Calculated properties

compound  space group  functional  remark  result
Li2FeIn2O5  Cm  r²SCAN+U  the magnetic order is undecided  net magnetization 0.0 μB per atom
platinum(II) sulfate  P42/m  HSEsol  -  computed electronic band gap 4.2 eV
Hf3Fe2CuSn3  P-62m  PBEsol  -  net magnetization 0.0 μB per atom
RbCdInBi2  Cmme  r²SCAN with spin-orbit coupling  -  E_inv (r2SCAN, negative for inverted bands) -0.05 eV